First-principles data

At the r2SCAN+SOC level, RbAcPdO3 (#12) shows an energy separation of the spin-split valence bands of 0.00 meV, a valence-band spin-splitting constant of 0.00 eV Å, a conduction-electron spin splitting of 0.00 meV and a conduction band spin splitting parameter α_c of 0.00 eV Å.